| Formula | System | Method | Remark | Result |
|---|---|---|---|---|
| a-HfO2 (6.7 OH/nm²) | HfCl4 adsorbed on a full inhibitor layer of FC6H4NH2 (bound by FC6H4NH2 + OH* → C6H5NF* + H2O; 3.3 per nm²), less one molecule per cell,, 1.19 nm² cell | r²SCAN+rVV10 | not checked against measurements; includes a rearrangement of the surface; one patch of a glass that a learned potential made | adsorption energy for molecular (undissociated) adsorption, negative if favourable -2.77 eV |
| a-SiO2 (4.1 OH/nm²) | reaction Si(OH)(OtBu)3 → C12H27O4Si* + H* (by O-H scission, and then H2O leaves to the gas; Si(OH)(OtBu)3 = tris(tert-butoxy)(hydroxy)silane) at a full inhibitor layer of (dimethylamino)trimethylsilane (bound by SiMe3(NMe2) + H* → SiC3H9* + C2H7N; 2.8 per nm²), 1.45 nm² cell | r²SCAN+rVV10 | not checked against measurements; a higher saddle may lie on the way; an unconfirmed saddle; one patch of a glass that a learned potential made; the slab has a lower form | E_TS relative to the separated reactants 2.12 eV; reaction barrier from the adsorbed state 2.86 eV; change in transition-state energy due to the inhibitor (inhibited − uninhibited, most favorable site on each) 2.39 eV |
| pristine TiN(100) | reaction [C6H6N]* + GaCl3 → Cl* + [C6H6N]GaCl2 at a full inhibitor layer of aniline (bound by aniline → C6H6N* + ½ H2; 4.5 per nm²), 1.78 nm² cell | rev-vdW-DF2//r²SCAN+rVV10 | not checked against measurements; an unconfirmed saddle | E_TS relative to the separated reactants 0.83 eV |
| bare W(110) | reaction C4H4N* + H2O → pyrrole + OH* at a full inhibitor layer of pyrrole (bound by pyrrole → C4H4N* + ½ H2; 4.7 per nm²), 1.48 nm² cell, gas at 10 Pa | transition-state theory on r²SCAN+rVV10 | this method missed its lab check on layers' densities and losses | log10 of the desorption rate constant of the gaseous product in s⁻¹ at 250 °C 3.3; log10 of the reactive sticking coefficient at 250 °C -6.1 |
| bare Ru(0001) | reaction Ru(tmm)(CO)3 → Ru(tmm)(CO)2* + CO* (Ru(tmm)(CO)3 = tricarbonyl(trimethylenemethane)ruthenium) at a full inhibitor layer of 1-octanethiol (bound by OctSH → C8H17S* + ½ H2; 5.7 per nm²), less one molecule per cell,, 1.57 nm² cell | rev-vdW-DF2//r²SCAN+rVV10 | not checked against measurements; the inhibitors move aside, over an unknown barrier; the reference layer relaxed to a lower form | adsorbed-product state energy with respect to the isolated reactants -0.94 eV |
| bare Cu(111) surface | dicarbonyl(cyclopentadienyl)cobalt adsorbed on a full inhibitor layer of acetic acid (bound by AcOH → C2H3O2* + ½ H2; 6.7 per nm²), less one molecule per cell,, 1.48 nm² cell, gas at 10 Pa | transition-state theory on r²SCAN+rVV10 | not checked against measurements; with estimated vibrations | log10(equilibrium coverage) of the molecularly adsorbed species at 250 °C, as a fraction of sites and with reactions neglected -7.4 |